DFT results

compound & system & functional & remark & saddle-point energy relative to the isolated reactants [eV] \\
\hline
TiN(100) (clean surface) & reaction [C5H4N]* + Mo(CO)6 → [C5H4N]Mo(CO)5* + CO at a full inhibitor layer of pyridine (bound by pyridine → C5H4N* + ½ H2; 4.5 per nm²), less one molecule per cell,, 1.78 nm² cell & r2SCAN+rVV10 & not checked against measurements; from a constrained structure, not a true saddle & 3.54 \\